DFT results

Formula & Space group & Case & Functional & Remark & Result \\
\hline
rhombohedral Be$_2$BO$_3$H & #167 & (0001) in-plane biaxial strain of +1.5% & r²SCAN+rVV10 & - & m$_h$* (harmonic average over directions) 1.485 mₑ; E(ε) − E(0) 5.161 meV per atom; avg. in-plane stress (+ = tension) 6.064 GPa \\
Ga6PAs5 & R3 & - & WC & - & m$_h$* (harmonic average over directions) 0.113 mₑ \\
RbMgNaTe2 & I-4m2 & - & DFT-PBEsol & - & m$_h$* (harmonic average over directions) 0.768 mₑ \\
monoclinic ScInO$_3$ & #10 & lattice fixed to that of GaInO$_3$ & DFT-PBEsol & doubtful & m$_h$* (harmonic average over directions) 1.772 mₑ \\